Computed values

We ran DFT-r2SCAN on Sb on the Bi site in Bi1 In2 P1 (space group I-42d) (substitution level 1/8) and found that its lattice constant a is 6.389 Å, its lattice constant c is 12.30 Å, its mean distance from the doped site to its 4 nearest neighbours is 2.851 Å and its change in volume per atom is -0.526 %.
We ran DFT-r2SCAN on In on the Mg site in magnesium dioxide (space group Pa-3) (x_In = 6.25%) and found that its lattice constant a is 4.868 Å, its mean distance from the doped site to its 6 nearest neighbours is 2.170 Å and its change in volume per atom is 2.080 %.
When K3 O9 Ta2 Ti1 (space group P-3m1) is calculated with DFT-r2SCAN, the lattice constant a is 5.616 Å and the lattice constant c is 6.880 Å.
When Bi on the Se site (site 2 of 2) in Al1 In1 Se2 (space group Cc) (substitution level 1/16) is calculated with DFT-PBEsol, the lattice constant a is 9.843 Å, the lattice constant b is 8.382 Å, the lattice constant c is 6.510 Å, the mean distance from the doped site to its 2 nearest neighbours is 2.699 Å and the change in volume per atom is -0.282 %.